Calculated properties

Task: estimate the r2SCAN meta-GGA result for the fluorine-aluminum pair (F_O–Al_Ga) in monoclinic gallium oxide (charge +1, on the Ga site with 6 O at 1.94 to 2.07 Å and the O site with 3 Ga at 1.84 to 1.94 Å, atom: Ga with 3 O at 1.80 to 1.82 Å and 1 F at 1.95 Å, 2.0 Å from the defect).
Answer: net Bader charge on Ga in the ground state 1.94 e and change in Ga Bader charge relative to the perfect crystal 0.03 e

Task: estimate the r2SCAN+rVV10 result for N substituting for Se in an isolated 2H-WSe2 monolayer biaxially stretched by 2% (remark: not checked against measurements).
Answer: formation enthalpy of the neutral defect with respect to N2(g) and Se(s) 1.35 eV

Q: What does r2SCAN+rVV10 give for Rh/GaSe monolayer with one upper-face Se monovacancy (one Rh atom, no substrate) (where it lands from above) (remark: this method missed its lab check)?
A: The z − z_mid, with z_mid the mid-plane of the sheet is 2.37 angstrom.

Q: What does r2SCAN meta-GGA give for an O atom (bonded to 3 Ga; 2.68 Å from the defect) at an O vacancy holding one H (charge +1; as H on metal; the missing O was bonded to 3 Ga; nearest metals Ga at 1.8 Å, Ga at 2.0 Å, Ga at 2.3 Å, Zn at 3.2 Å and Ga at 3.3 Å) in amorphous Ga-Zn oxide (Ga:Zn = 2:1) (remark: not checked against measurements; a learned potential made the glass; without the cell's charged background, about 0.2 eV higher per unit of positive charge; with the core hole its sign may differ)?
A: The O 1s binding energy shift in the initial-state approximation, relative to the O mean in the pristine film is 0.35 eV and the O 1s binding energy shift in the initial-state approximation, relative to the same atom without the defect is 0.08 eV.

Q: What does HSE06 (relaxed in HSE06) + transition-state theory with r2SCAN prefactors give for an O vacancy holding two H in amorphous InGaZnO4 (cooled at 3 K/ps) (mean over sites) (remark: a learned potential made the glass; not checked against measurements; in r2SCAN it would probably ionise first at some sites)?
A: The log10(Γ/s⁻¹) of the minimum-barrier 2 H(metal) → H2 transition, q = 0, T = 100 °C is -2.8, the log10(Γ/s⁻¹) of the minimum-barrier 2 H(metal) → H2 transition, q = 0, T = 250 °C is 1.9 and the log10(Γ/s⁻¹) of the minimum-barrier 2 H(metal) → H2 transition, q = 0, T = 400 °C is 4.5.

Task: estimate the r2SCAN with HSE06 band edges result for an interstitial carbon atom (C_i) in zinc blende boron phosphide (remark: a lower state may be missing).
Answer: (0/+) charge transition level above the VBM 1.05 eV, (0/+) charge transition level below the CBM 0.91 eV, (-/0) charge transition level above the VBM 1.68 eV and (-/0) charge transition level below the CBM 0.28 eV

Task: estimate the transition-state theory on r2SCAN+rVV10 result for the etch step NF3(g) → 3 F (each on 1 Ga) + N (on 1 N), which frees N2 (NF3 breaking its N-F bond) on bare GaN(10-10) (0.99 nm² cell) (remark: not checked against measurements).
Answer: log10(r/s⁻¹) for barrier crossing per vacant site from the gas at 1 Torr and 600 °C 4.2 and base-10 logarithm of the first-order rate constant in s⁻¹ for reaction of the adsorbed reactant at 25 °C 11.9

Task: estimate the harmonic transition-state theory on r2SCAN+rVV10//rev-vdW-DF2 result for the reaction PF* → F* + P* on Ni-terminated δ-Ni2Si(100) (axes b < a < c) (remark: the same calculation in rev-vdW-DF2 missed its lab check on barriers).
Answer: log10 of the forward rate coefficient in s⁻¹ at 200 °C 5.2, log10 of the forward rate coefficient in s⁻¹ at 300 °C 6.5 and log10 of the forward rate coefficient in s⁻¹ at 400 °C 7.4